DFT results

compound & symmetry & case & functional & density of electronic states g(E) within roughly 0.4 eV on either side of the Fermi level [states/eV per atom] \\
\hline
In4Ag3Ba & P4/mmm, No. 123 & Cs substitutional on Ba, 1 in 4 & optPBE-vdW & 0.457 \\
BiTi2Hf2Sb & I4mm, No. 107 & - & r²SCAN & 0.639 \\